DFT results

At the rVV10 level, sulfur dioxide in P1 shows a lowest optical-branch frequency at the BZ center (negative for an imaginary mode) of 51.08 cm-1.

According to r2SCAN, NaLi3Be2S4 in Cm has a static εr of 24.6.